* defective BaZrO3 in the perovskite structure with 1 Ba vacancy and 2 Zr-site Nb per 8 f.u., minimum-energy configuration among those sampled, fully optimized, R-3m symmetry, a ≤ b ≤ c in pseudocubic notation: DFT (LDA) (remark: the same calculation in r2SCAN+rVV10 missed its lab check) frequency of the a-polarised soft phonon 75 cm⁻¹, frequency of the soft mode polarized along b 75 cm⁻¹, soft-mode wavenumber along c 75 cm⁻¹, fraction of the a-axis ionic permittivity due to the soft mode 0.13, fraction of the b-axis ionic permittivity due to the soft mode 0.13, relative contribution of the soft mode to the lattice dielectric constant along c 0.13
* Ti-site-substituted PbTiO3 in the perovskite structure (6 Zr per 8 f.u.), monoclinic Cc, single special quasirandom structure at zero stress, pseudocubic axes a ≤ b ≤ c: r²SCAN+rVV10 (remark: this method missed its lab check; the cell is polar, so this may be a frozen ferroelectric's response) frequency of the a-polarised soft phonon 69 cm⁻¹, frequency of the soft mode polarized along b 69 cm⁻¹, soft-mode wavenumber along c 90 cm⁻¹, fraction of the a-axis ionic permittivity due to the soft mode 0.24, fraction of the b-axis ionic permittivity due to the soft mode 0.24, relative contribution of the soft mode to the lattice dielectric constant along c 0.11
* anatase cell of 16 TiO2 units with 1 In and 1 Sb occupying Ti positions, lowest in energy of the arrangements tried, cell shape and volume relaxed, space group P1, parent anatase cell axes with a ≤ b: r²SCAN+rVV10 (remark: this method missed its lab check; functionals disagree on whether it's polar; the cell is polar, so this may be a frozen ferroelectric's response) frequency of the a-polarised soft phonon 50 cm⁻¹, frequency of the soft mode polarized along b 243 cm⁻¹, soft-mode wavenumber along c 314 cm⁻¹, fraction of the a-axis ionic permittivity due to the soft mode 0.28, fraction of the b-axis ionic permittivity due to the soft mode 0.54, relative contribution of the soft mode to the lattice dielectric constant along c 0.18
* perovskite SrHfO3 with 2 Er for Hf and 1 O vacancy in 8 formula units, lowest arrangement found, stress-free, space group Pm, pseudocubic axes a ≤ b ≤ c: DFT (LDA) (remark: the same calculation in r2SCAN+rVV10 missed its lab check) frequency of the a-polarised soft phonon 65 cm⁻¹, frequency of the soft mode polarized along b 221 cm⁻¹, soft-mode wavenumber along c 221 cm⁻¹, fraction of the a-axis ionic permittivity due to the soft mode 0.14, fraction of the b-axis ionic permittivity due to the soft mode 0.09, relative contribution of the soft mode to the lattice dielectric constant along c 0.15
* anatase polymorph of TiO2 with 1 In and 1 V incorporated substitutionally at Ti sites for every 16 formula units, lowest in energy of the arrangements tried, cell shape and volume relaxed, space group P1, parent anatase cell axes with a ≤ b: r²SCAN+rVV10 (remark: this method missed its lab check; the cell is polar, so this may be a frozen ferroelectric's response) frequency of the a-polarised soft phonon 48 cm⁻¹, frequency of the soft mode polarized along b 257 cm⁻¹, soft-mode wavenumber along c 317 cm⁻¹, fraction of the a-axis ionic permittivity due to the soft mode 0.35, fraction of the b-axis ionic permittivity due to the soft mode 0.28, relative contribution of the soft mode to the lattice dielectric constant along c 0.13
* (111) superlattice composed of the perovskites CaTiO3 and CaHfO3, alternating 2 and 2 cation layers, stress-free, SG Pc (No. 7), pseudocubic a ≤ b ≤ c: r²SCAN+rVV10 (remark: this method missed its lab check) frequency of the a-polarised soft phonon 96 cm⁻¹, frequency of the soft mode polarized along b 121 cm⁻¹, soft-mode wavenumber along c 121 cm⁻¹, fraction of the a-axis ionic permittivity due to the soft mode 0.13, fraction of the b-axis ionic permittivity due to the soft mode 0.21, relative contribution of the soft mode to the lattice dielectric constant along c 0.21
* rutile-phase TiO2 in which, per 12 formula units, P occupies 4 of the Ti sites and 1 Ti site is left empty, stress-free C2 cell, most stable atomic arrangement found, axes from the ideal rutile unit cell (a ≤ b): DFT-PBEsol (remark: the same calculation in r2SCAN+rVV10 missed its lab check; the rutile cell is partly reconstructed; undoped rutile TiO2 comes out much too soft) frequency of the a-polarised soft phonon 192 cm⁻¹, frequency of the soft mode polarized along b 300 cm⁻¹, soft-mode wavenumber along c 170 cm⁻¹, fraction of the a-axis ionic permittivity due to the soft mode 0.16, fraction of the b-axis ionic permittivity due to the soft mode 0.30, relative contribution of the soft mode to the lattice dielectric constant along c 0.12
* 8-formula-unit perovskite SrZrO3 cell containing 2 Bi in place of Sr and 1 vacant Sr site, most stable configuration found, stress-free, Pm symmetry, pseudocubic setting (a ≤ b ≤ c): DFT (LDA) (remark: the same calculation in r2SCAN+rVV10 missed its lab check; the cell is polar, so this may be a frozen ferroelectric's response) frequency of the a-polarised soft phonon 98 cm⁻¹, frequency of the soft mode polarized along b 69 cm⁻¹, soft-mode wavenumber along c 59 cm⁻¹, fraction of the a-axis ionic permittivity due to the soft mode 0.15, fraction of the b-axis ionic permittivity due to the soft mode 0.12, relative contribution of the soft mode to the lattice dielectric constant along c 0.15
* perovskite SrTiO3 with 4 Ca for Sr and 4 Hf for Ti in 8 formula units, one quasi-random cell, stress-free, space group P1, pseudocubic axes a ≤ b ≤ c: DFT-PBEsol (remark: the same calculation in r2SCAN+rVV10 missed its lab check; the perovskite cell's tilts and polarity may come from its cation order; the cell is polar, so this may be a frozen ferroelectric's response; omits the quantum motion that keeps real SrTiO3 non-polar) frequency of the a-polarised soft phonon 114 cm⁻¹, frequency of the soft mode polarized along b 61 cm⁻¹, soft-mode wavenumber along c 157 cm⁻¹, fraction of the a-axis ionic permittivity due to the soft mode 0.11, fraction of the b-axis ionic permittivity due to the soft mode 0.15, relative contribution of the soft mode to the lattice dielectric constant along c 0.07
* perovskite SrZrO3:Al,F (1 Al_Zr + 1 F_O per 8 f.u.), minimum-energy configuration among those sampled, fully optimized, P1 symmetry, a ≤ b ≤ c in pseudocubic notation: r²SCAN+rVV10 (remark: this method missed its lab check; the cell is polar, so this may be a frozen ferroelectric's response) frequency of the a-polarised soft phonon 90 cm⁻¹, frequency of the soft mode polarized along b 217 cm⁻¹, soft-mode wavenumber along c 208 cm⁻¹, fraction of the a-axis ionic permittivity due to the soft mode 0.08, fraction of the b-axis ionic permittivity due to the soft mode 0.10, relative contribution of the soft mode to the lattice dielectric constant along c 0.09